First-principles data

r2SCAN run on AlC3Nb4 MAX phase, copper dissolved at low concentration (remark: it replaces Al; with a chemical potential of -0.49 eV for the replaced atom) finished: solution energy referenced to the solute's elemental chemical potential = 0.28 eV
r2SCAN run on η-Mn3N2 (space group I4/mmm, no. 139), gold dissolved at low concentration (remark: it replaces Mn; with a chemical potential of -0.29 eV for the replaced atom) finished: solution energy referenced to the solute's elemental chemical potential = 1.53 eV
r2SCAN run on AlFe (space group P4/mmm, no. 123), selenium dissolved at low concentration (remark: it replaces Al; with a chemical potential of -0.29 eV for the replaced atom) finished: solution energy referenced to the solute's elemental chemical potential = 1.70 eV
r2SCAN run on ZrPdCuSi2 (space group I-4m2), dilute As solute (remark: it replaces Si; with a chemical potential of -0.35 eV for the replaced atom) finished: solution energy referenced to the solute's elemental chemical potential = 0.28 eV
r2SCAN run on BaGe2Mg2 (space group I4/mmm, no. 139), phosphorus dissolved at low concentration (remark: it replaces Ge; with a chemical potential of -0.59 eV for the replaced atom) finished: solution energy referenced to the solute's elemental chemical potential = -1.39 eV
r2SCAN run on Heusler Co2MnSi (space group Fm-3m), dilute Ti solute (remark: it replaces Mn; with a chemical potential of -1.0 eV for the replaced atom) finished: solution energy referenced to the solute's elemental chemical potential = -1.83 eV
r2SCAN run on Ge3Ti5 (space group P63/mcm, no. 193), gallium dissolved at low concentration (remark: it replaces Ge; with a chemical potential of -1.94 eV for the replaced atom) finished: solution energy referenced to the solute's elemental chemical potential = -1.33 eV
r2SCAN run on AsCoTi (space group Pnma, no. 62), hafnium dissolved at low concentration (remark: it replaces Ti; with a chemical potential of -1.88 eV for the replaced atom) finished: solution energy referenced to the solute's elemental chemical potential = -1.79 eV
r2SCAN run on GaPtTh (space group P-62m, no. 189), tantalum dissolved at low concentration (remark: it replaces Th; with a chemical potential of -1.4 eV for the replaced atom) finished: solution energy referenced to the solute's elemental chemical potential = 1.22 eV
r2SCAN run on BiNi (space group Cmcm, no. 63), copper dissolved at low concentration (remark: it replaces Ni; with a chemical potential of 0.0 eV for the replaced atom) finished: solution energy referenced to the solute's elemental chemical potential = 0.10 eV
r2SCAN run on orthorhombic GeNi, platinum dissolved at low concentration (remark: it replaces Ni; with a chemical potential of -0.53 eV for the replaced atom) finished: solution energy referenced to the solute's elemental chemical potential = -0.86 eV
r2SCAN run on B2 RuSi, phosphorus dissolved at low concentration (remark: it replaces Si; with a chemical potential of -1.3 eV for the replaced atom) finished: solution energy referenced to the solute's elemental chemical potential = -0.21 eV
r2SCAN run on Rh2Si3Y3 (space group Cmcm, no. 63), strontium dissolved at low concentration (remark: it replaces Y; with a chemical potential of -0.7 eV for the replaced atom) finished: solution energy referenced to the solute's elemental chemical potential = 0.67 eV
r2SCAN+rVV10 run on Bi5HfLa3 (space group P63/mcm, no. 193), aluminum dissolved at low concentration (remark: it replaces Hf; with a chemical potential of -0.98 eV for the replaced atom) finished: solution energy referenced to the solute's elemental chemical potential = 0.74 eV
r2SCAN run on SrRuO3 (space group I4/mcm), dilute Ag solute (remark: it replaces Sr; with a chemical potential of -5.42 eV for the replaced atom) finished: solution energy referenced to the solute's elemental chemical potential = 0.91 eV
r2SCAN run on CGdRu2Si (space group Cmcm, no. 63), copper dissolved at low concentration (remark: it replaces Ru; with a chemical potential of -0.44 eV for the replaced atom) finished: solution energy referenced to the solute's elemental chemical potential = 0.38 eV
r2SCAN run on In2OSc6 (space group Fm-3m, no. 225), copper dissolved at low concentration (remark: it replaces In; with a chemical potential of -1.53 eV for the replaced atom) finished: solution energy referenced to the solute's elemental chemical potential = 0.04 eV
r2SCAN run on GeRhTa (space group Pnma, no. 62), gallium dissolved at low concentration (remark: it replaces Ge; with a chemical potential of -0.69 eV for the replaced atom) finished: solution energy referenced to the solute's elemental chemical potential = -0.39 eV
r2SCAN run on AlC3Ta4 (space group P63/mmc, no. 194), arsenic dissolved at low concentration (remark: it replaces Al; with a chemical potential of -0.16 eV for the replaced atom) finished: solution energy referenced to the solute's elemental chemical potential = 0.94 eV
r2SCAN run on LuNaO8Pd6 (space group Pm-3, no. 200), molybdenum dissolved at low concentration (remark: it replaces Lu; with a chemical potential of -8.29 eV for the replaced atom) finished: solution energy referenced to the solute's elemental chemical potential = -2.17 eV
r2SCAN run on RhSi2Y2 (space group C2/m, no. 12), gallium dissolved at low concentration (remark: it replaces Si; with a chemical potential of -1.41 eV for the replaced atom) finished: solution energy referenced to the solute's elemental chemical potential = -1.02 eV
r2SCAN run on hR3-CaSi2, dilute B_Si defect (remark: with a chemical potential of -0.07 eV for the replaced atom) finished: solution energy referenced to the solute's elemental chemical potential = 1.03 eV
r2SCAN run on ε-Ag3Sn (space group Pmmn), dilute Ca solute (remark: it replaces Ag; with a chemical potential of 0.0 eV for the replaced atom) finished: solution energy referenced to the solute's elemental chemical potential = -0.85 eV
r2SCAN run on Pu2C3-type C3Y2, silicon dissolved at low concentration (remark: it replaces C; with a chemical potential of -0.32 eV for the replaced atom) finished: solution energy referenced to the solute's elemental chemical potential = 0.95 eV